Calculated properties

According to RPBE//rev-vdW-DF2, Al(CH3)2Br(ads) → Al(CH3)Br(ads) + CH3(ads) on Mo(321) (remark: this method puts whole depositions too far uphill) has a reaction energy E_rxn, non-interacting separate adsorbates of -0.56 eV.

At the r²SCAN ΔSCF on r²SCAN+rVV10 geometries level, a C atom (bonded to 3 H and Zn; one of 2 alike) of intact adsorbed ZnMe2 on bare NiAl(110) (coverage 1.08 per nm²) (remark: its lab check passed, but had no case like this; at best metastable, as a reacted form is lower) shows a binding energy of the C 1s photoemission line (zero at the Fermi level, calibrated using one measured line) of 282.76 eV.

At the DFT (r2SCAN) level, RuAl (CsCl prototype) with Al replaced by Mo at the Σ5 [001](310) STGB (areal solute density 1.18 atoms/nm²) (remark: not checked against measurements; the solute's site lies off the boundary plane) shows a segregation energy at the most favorable site relative to the corresponding bulk RuAl site, negative if segregating of 0.42 eV.

At the r²SCAN ΔSCF on r²SCAN+rVV10 geometries level, an O atom (in CH4AlO; bonded to H and Al; accepting an H bond from O) of the adsorbed product of the step O-AlMe2* + H2O → O-AlMe(OH)* + CH4 (earlier: AlMe3 monomer binds at O-H and loses Me as CH4) on α-cristobalite SiO2(101) surface with 4.9 single silanol groups per nm² (surface concentration Γ = 0.61 nm⁻²) (remark: not checked against measurements; the product may have lower forms) shows an O 1s XPS peak shift in binding energy, referenced to O with 2 bonded H neighbours in H2O vapour of -2.18 eV, an O 1s CLS in the initial-state approximation, relative to O bonded to 2 H in an isolated H2O molecule of -0.22 eV and an O 1s core-level shift minus its initial-state part, relative to O bonded to 2 H in gas-phase H2O of -1.96 eV.

At the ωB97M-V//r²SCAN+rVV10 level, the etch step *AlF2 + HCl(g) → *AlF2-Cl + H (on 1 N) (HCl splitting its H-Cl bond) on AlN(0001), with three F for every four top Al atoms (1.00 nm² cell) (remark: not checked against measurements; a higher saddle may lie on the way; a lower path may exist; other bonds change too; the polar slab has an unscreened field; the product isn't quite the equation's; the saddle covers only a later part of the step; the saddle covers only part of the step) shows an Ea,rev of 1.00 eV.

At the r²SCAN on r²SCAN+rVV10 geometries level, the adsorbed product of the step O-H* + (O)2Hf(C5H5)(NMe2)* → (O)3Hf(C5H5)* + HNMe2 (earlier: HfCp(NMe2)3 binds at O-H and loses NMe2 as HNMe2, then the grafted group loses NMe2 as HNMe2 to another O-H) on hydroxylated monoclinic HfO2(-111) surface (2.3 terminal OH/nm², 2.3 bridging OH/nm²) (surface concentration Γ = 0.76 nm⁻²) (remark: the product may have lower forms) shows an adsorbate-induced VL shift vs. the surface before adsorption of -0.38 eV.

At the r²SCAN + SOC + Boltzmann transport with a constant relaxation time level, CaRh3B2 (space group P6/mmm) (geometry optimized at the r²SCAN level) (remark: the same calculation in r2SCAN missed its lab check on Hall coefficients for a constant mean free path; a component's sign depends on the scattering that is assumed) shows an initial slope dρ_H/dB of the ordinary Hall resistivity for B ∥ a at 295 K (negative if electron-like) of 3.62 ×10⁻¹⁰ m³/C, a 295 K low-field ordinary Hall coefficient (B along c, electrons negative, holes positive) of 3.36 ×10⁻¹⁰ m³/C and a 295 K ordinary Hall coeff. (low field, avg. over directions, − for electrons, + for holes) of 3.53 ×10⁻¹⁰ m³/C.

According to transition-state theory on r²SCAN+rVV10, the reaction B2H6 → B2H6* (in which its B-H bond parts) on a-Al2O3 with an OH site density of 7.2 sites/nm² (1.11 nm² supercell, gas pressure 10 Pa) (remark: this method missed its lab check on sticking probabilities; includes a surface proton's move; one patch of a glass that a learned potential made; the slab has a lower form; with estimated vibrations) has an Arrhenius activation energy for reaction from the adsorbed state (250 °C) of 0.42 eV, a base-10 logarithm of the Arrhenius A factor for reaction from the adsorbed precursor state in s⁻¹ at 250 °C of 11.9, a log10 of the forward rate constant from the adsorbed state (s⁻¹) at 250 °C of 7.9 and a base-10 logarithm of the per-site forward rate in s⁻¹ at 250 °C, assuming no reverse reaction of 1.3.